Boltzmann equation in r2SCAN, with Zn's mass set to 9 gives BeO2Zn in I-42d (temperature: 300, grain: 20, mass of: Zn, mass: 9.0) a mean LTC at 300 K and 20 nm grain size from BTE calculations with the r2SCAN meta-GGA after changing one element's atomic mass of 19.09 W/m·K. Boltzmann equation in r2SCAN, with Al's mass set to 45 predicts that AlB2O6Sc in R-3 (temperature: 300, grain: 20, mass of: Al, mass: 45.0) has a mean LTC at 300 K and 20 nm grain size from BTE calculations with the r2SCAN meta-GGA after changing one element's atomic mass of 7.25 W/m·K. Boltzmann equation in r2SCAN+rVV10, with Zn's mass set to 115 gives In2N4SnZn in Pmn2_1 (temperature: 300, grain: 20, mass of: Zn, mass: 115.0) a mean LTC at 300 K and 20 nm grain size from BTE calculations with the r2SCAN meta-GGA after changing one element's atomic mass of 6.73 W/m·K.